Calculated properties

[r²SCAN+rVV10] AuThN (R-3m), (11-20) surface: ionization potential (semilocal DFT) = 3.51 eV, electron affinity χ from a semilocal functional = 3.34 eV
[r2SCAN] orthorhombic BeSiN2 (Pna21), (010) surface: ionization potential (semilocal DFT) = 7.04 eV, electron affinity χ from a semilocal functional = 1.25 eV
[r²SCAN+rVV10] Li2PbZnO4(0 0 1) surface (I-42m): ionization potential (semilocal DFT) = 4.62 eV, electron affinity χ from a semilocal functional = 3.46 eV
[r2SCAN] Y2O2(SeO3) (P-1), (0 0 1) surface plane: ionization potential (semilocal DFT) = 6.05 eV, electron affinity χ from a semilocal functional = 1.57 eV
[r²SCAN+rVV10] Cs2GeCl6 (Fm-3m), (111) surface: ionization potential (semilocal DFT) = 6.81 eV, electron affinity χ from a semilocal functional = 4.34 eV
[r²SCAN+rVV10] ordered CuAlSe0.5S1.5(0 0 1) surface (C2), against: water: ionization potential (semilocal DFT) = 5.54 eV, electron affinity χ from a semilocal functional = 3.46 eV
[r²SCAN+rVV10] PbTaF9 (C2/c), (010) surface: ionization potential (semilocal DFT) = 10.40 eV, electron affinity χ from a semilocal functional = 8.77 eV
[r²SCAN+rVV10] Ga2UO6(10-11) surface (P-31m): ionization potential (semilocal DFT) = 8.36 eV, electron affinity χ from a semilocal functional = 6.65 eV
[r²SCAN+rVV10] ordered Sn0.5Ge0.5S(1 0 0) surface (P21/m): ionization potential (semilocal DFT) = 4.42 eV, electron affinity χ from a semilocal functional = 3.49 eV
[r²SCAN+rVV10] TaSe2I2(0 0 1) surface (P-1): ionization potential (semilocal DFT) = 4.92 eV, electron affinity χ from a semilocal functional = 3.94 eV
[r²SCAN+rVV10] GaAlTe5 (I-4), (100) surface, against: TiO2: ionization potential (semilocal DFT) = 5.88 eV, electron affinity χ from a semilocal functional = 4.42 eV
[r²SCAN+rVV10] Sn2TeO7(1 0 0) surface (C2221): ionization potential (semilocal DFT) = 10.35 eV, electron affinity χ from a semilocal functional = 9.01 eV
[r²SCAN+rVV10] PbHf3Si4O16(1 0 0) surface (P-4m2): ionization potential (semilocal DFT) = 8.24 eV, electron affinity χ from a semilocal functional = 5.80 eV
[r²SCAN+rVV10] ZrSnS4(0 0 1) surface (P2/m): ionization potential (semilocal DFT) = 6.60 eV, electron affinity χ from a semilocal functional = 6.50 eV
[r²SCAN+rVV10] CdAlI4(0 0 1) surface (P-1): ionization potential (semilocal DFT) = 6.07 eV, electron affinity χ from a semilocal functional = 3.25 eV
[r²SCAN+rVV10] TlBO3(10-12) surface (P6322): ionization potential (semilocal DFT) = 6.74 eV, electron affinity χ from a semilocal functional = 5.80 eV
[r2SCAN] AgAuSc2O4(10-14) surface (R-3m): ionization potential (semilocal DFT) = 4.81 eV, electron affinity χ from a semilocal functional = 2.96 eV
[r²SCAN+rVV10] HgInGaS4(1 0 0) surface (I-4): ionization potential (semilocal DFT) = 7.01 eV, electron affinity χ from a semilocal functional = 5.24 eV
[r²SCAN+rVV10] CsCl-type TlBr(1 1 1) surface (Pm-3m): ionization potential (semilocal DFT) = 5.64 eV, electron affinity χ from a semilocal functional = 3.47 eV
[r²SCAN+rVV10] LuInI4 (C2/m), (100) surface: ionization potential (semilocal DFT) = 5.37 eV, electron affinity χ from a semilocal functional = 3.80 eV
[r²SCAN+rVV10] CuAu-ordered CuAlSe2(0 0 1) surface (P-4m2): ionization potential (semilocal DFT) = 4.73 eV, electron affinity χ from a semilocal functional = 3.39 eV
[r²SCAN+rVV10] PbSiO4(1 0 0) surface (I41/amd): ionization potential (semilocal DFT) = 8.22 eV, electron affinity χ from a semilocal functional = 7.24 eV
[r²SCAN+rVV10] cristobalite-type BAsO4(1 0 0) surface: ionization potential (semilocal DFT) = 10.35 eV, electron affinity χ from a semilocal functional = 4.86 eV
[r²SCAN+rVV10] TaOF2(1 0 0) surface (C2/m): ionization potential (semilocal DFT) = 5.83 eV, electron affinity χ from a semilocal functional = 5.28 eV
[r²SCAN+rVV10] wurtzite AlAs(10-10) surface: ionization potential (semilocal DFT) = 5.58 eV, electron affinity χ from a semilocal functional = 3.51 eV [lab value: AlAs (F-43m): ionisation energy 6 eV, electron affinity 3.5 eV (300 K)]
[r²SCAN+rVV10] NiPdO4(1 0 0) surface (P2/c): ionization potential (semilocal DFT) = 8.06 eV, electron affinity χ from a semilocal functional = 7.01 eV
[r²SCAN+rVV10] NaLiAgTaS4(0 0 1) surface (I222): ionization potential (semilocal DFT) = 6.45 eV, electron affinity χ from a semilocal functional = 4.40 eV
[r²SCAN+rVV10] tetragonal BiOCl(0 0 1) surface (P4/nmm): ionization potential (semilocal DFT) = 7.78 eV, electron affinity χ from a semilocal functional = 4.80 eV
[r²SCAN+rVV10] Al4GeAs2I2 (C2221), (010) surface: ionization potential (semilocal DFT) = 4.74 eV, electron affinity χ from a semilocal functional = 3.04 eV
[r²SCAN+rVV10] Ba3Ga2O5Br2 (I4/mmm), (001) surface: ionization potential (semilocal DFT) = 6.89 eV, electron affinity χ from a semilocal functional = 5.27 eV
[r²SCAN+rVV10] ZnPdF6(01-12) surface (R-3): ionization potential (semilocal DFT) = 9.66 eV, electron affinity χ from a semilocal functional = 7.46 eV
[r²SCAN+rVV10] defect chalcopyrite CdGa2Se4(1 1 0) surface (I-4), atoms: as cut: ionization potential (semilocal DFT) = 6.34 eV, electron affinity χ from a semilocal functional = 4.53 eV